Compound & Symmetry & Functional & Remark & ΔH_mix relative to Zr4AsSe5 (C2/m) and Zr4AsS5 (C2/m) [meV/atom] \\
\hline
Zr4AsSe3S2 & C2/m, no. 12 & DFT (LDA) & doubtful: it includes the strain energy of another functional's geometry & -3.809 \\